Simulation summary

PBEsol ΔSCF on r2SCAN+rVV10 geometries run on low-cristobalite SiO2 (101) facet terminated by single silanols at 4.9/nm², C atom (in C7H9MgO3; bonded to H, 2 C and Mg) of the adsorbed product of the step O-Mg(EtCp)* + O3 → O-Mg(EtCpO3)* (earlier: Mg(EtCp)2 binds at O-H and loses EtCp as EtCpH), areal coverage of 0.61 per square nanometer (remark: its lab check passed, but had no case like this; the product may have lower forms) finished: C 1s BE (vs. E_vac of the adsorbate-free surface, one-point calibration to experiment) = 288.87 eV
LC-ωPBE-D3(BJ)/SMD//B3LYP-D4 run on aqueous cleavage of the Ge-O bond of GeH2(GeH3)-OH (a cluster model of germanium) by F⁻, with 3 extra explicit water molecules and 1 M etchant, via an associative route (remark: this method missed its lab check; rough, as its top isn't a saddle) finished: log10 of the per-bond transition state theory rate in s⁻¹ at 25 °C in 1 M etchant = -2.9
RPBE on r2SCAN+rVV10 geometries run on short-circuited CoAl(110)/ZrO2(001)/CoAl(110) capacitor with a ferroelectric Pca2_1 film, 8 cation planes thick, CsCl-type CoAl strained to fit the film, abrupt single-domain model, polarization counted from cubic fluorite, polarized from bottom to top, with one O moved from the film's outermost layer into the electrode at the top interface, one per 80 Å², neutral cell (remark: the same calculation in r2SCAN+rVV10 missed its lab check; the electrode is strained by up to 6.5%) finished: ΔE for O transfer (film → electrode) = 3.04 eV
r2SCAN+rVV10 run on individual Ru adatom on the (2×1) reconstruction of Si(100) with all dimer atoms singly H-terminated (remark: this method missed its lab check on barriers; the search for paths was incomplete; the adatom is metastable, as it's lower once it enters or rearranges the surface; it may sink or react before it hops; it lies within the top layers, so is no ordinary adatom; functionals disagree on its spin) finished: E_d (hopping, easiest direction) = 1.105 eV, E_a for hopping along the second-fastest diffusion direction = 1.428 eV
LAK on r2SCAN geometries run on amorphous In-Ga-Zn-O (In:Ga:Zn = 4:1:1), In atom (neighbours O at 2.08, 2.11, 2.11 and 2.24 Å; nearest metal Ga at 2.66 Å; 3.11 Å from the defect) at an O vacancy holding one H (charge 0; as H on metal; the missing O was bonded to 3 In; nearest metals In at 1.9 Å, In at 2.3 Å, In at 2.8 Å, In at 3.1 Å and Ga at 3.1 Å) (remark: a learned potential made the glass; the structure isn't a minimum in HSE06; this form is never the stable one in HSE06) finished: integrated s spin density within the atom's PAW sphere = 0.069 electrons, p contribution to the atom's net spin in its projector augmented-wave (PAW) sphere = 0.057 electrons, l = 2 spin population in the atom's PAW augmentation sphere = 0.011 electrons
HISS run on oxygen vacancy near the Al2SiO5/GaN(0001) interface, 5.0 Å from interface 1 into the amorphous Al2SiO5, Ga-polar (0001) GaN/Al2SiO5 interface, site with 2 Al + 1 Si neighbours (remark: one site in one model; a metastable level in HSE06; not converged with the cell's size; a lower structure may be missing; the same calculation in HSE06 missed its lab check) finished: defect transition level (+2/+1) above E_V of GaN = 3.92 eV
r²SCAN run on (113) twin-boundary diffusion of interstitial H in C54 TiSi2, cell setting with a < b < c (remark: not checked against measurements) finished: activation energy for migration along [1-10] = 0.89 eV, migration barrier in the plane, perpendicular to [1-10] = 0.94 eV, lowest activation energy for migration along the boundary minus that in the bulk = 0.50 eV, migration barrier in the easiest direction minus the bulk's, plus the segregation energy = -0.10 eV
HSE run on 3C-SiC (space group F-43m), Ir-on-Si substitution (IrSi), 3C polytype, charge 0, spin 1/2, about Cs symmetry, nucleus: C with 3 Si at 1.87 to 1.91 Å and 1 Ir at 2.00 Å, 2.0 Å from the atom with the most spin (remark: probably depends on the cell's size) finished: isotropic ¹³C hyperfine coupling constant = 0.97 MHz, anisotropic ¹³C HFC A_aniso (A∥ = A_iso + 2A_aniso) = 5.87 MHz, N↑ − N↓ in the atom's Voronoi cell = 0.061 electrons, PAW-sphere s spin population of the atom = 0.001 electrons, l = 1 component of the spin population in the atom's PAW sphere = 0.024 electrons
r2SCAN-D4//ωB97X-D3(BJ) run on gas-phase protolysis Ru(MeCp)2 + HI → Ru(MeCp)I + MeCpH, MeCpH: 1-methylcyclopentadiene (remark: the same calculation in ωB97M-V missed its lab check on activation energies; the saddle lies below the separated products) finished: H(TS) − H(separated reactants) at 298 K on the singlet (S = 0) surface = 85.5 kJ mol⁻¹
rev-vdW-DF2 run on Zr(CH3CH(CH2)CH3)CpCl2 adsorbed on Al-terminated D023-ZrAl3(110) finished: maximum Zr-Cl bond length within the adsorbate = 2.67 Å
HISS run on wurtzite AlN (space group P63mc), Co-on-Al substitution (CoAl), μ_tot(q = 0) = 4 μB, μ_tot(q = -1) = 3 μB (remark: such barriers missed their lab check, and real ones can be far lower) finished: E_b (Marcus), hole capture, q = -1 = 0.78 eV
rev-vdW-DF2//r2SCAN+rVV10 run on initially bare InP(110), after adsorbing 2.0 O per nm², removal of one surface atom as InO(g), 1.47 nm² cell (remark: not checked against measurements; a rebuilt layer, which a real surface needn't reach; an upper bound) finished: ΔE_rem (minimum over sites found, any ligands supplied by the surface) = 6.69 eV
ωB97X-D3(BJ) run on transition state of the gas-phase reaction Hf(CH3O)(MeCp)2(CH3) + cyclo[CH2SiH2CH2SiH2] → Hf(CH2SiH2CH2SiH2OCH3)(MeCp)2(CH3), singlet path; second reactant: a molecular model of a carbosilane ring of two Si; surface modeled: a low-k organosilicate finished: d(Si–O) of the forming bond = 1.83 Å, Mayer's bond order for the nascent silicon-oxygen bond = 0.61
r2SCAN+rVV10 run on substitutional defect La_Mo in an unsupported 2H-MoTe2 sheet one monolayer thick (remark: such values missed their lab check) finished: charge-state transition level (-1/-2) referenced to the VBM = 1.20 eV, charge-state transition level (-1/-2) under the CBM = -0.02 eV, absolute (-1/-2) transition level (vacuum level = 0) = -3.88 eV
PBEsol (partly with r2SCAN force constants) + T-matrix and Boltzmann transport run on zincblende ZnTe, Al-on-Zn substitution (AlZn), 1E20 defects/cc, defect charge +1, free-carrier scattering off (remark: the same calculation in r2SCAN missed its lab check on dopants that give free carriers; the defect's scattering is probably a little low) finished: lattice thermal conductivity κ_L at 300 K including only the force-constant perturbation of the defect = 20.5 W/(m·K)
r2SCAN+rVV10 run on hydroxylated alpha-Al2O3 (0001) surface with 15.3 bridging OH groups per square nanometre, reaction O-Al(OiPr)2* + H2O → O-Al(OH)(OiPr)* + iPrOH (co-reactant's ligand exchange; following O-H* + Al(OiPr)3 → O-Al(OiPr)2* + iPrOH; the grafted Al is bonded to one O and two OH of the surface), 1.37 nm² surface cell finished: length of the newly formed Al-O bond in the product = 1.79 Å